Computed values

ZnSn3S4 [R3m]
functional: r2SCAN+rVV10
formation energy: -0.5 eV/atom

Mn6Ru2Cu [I4/mmm]
functional: GGA-PBE
volume: 13 Å³/atom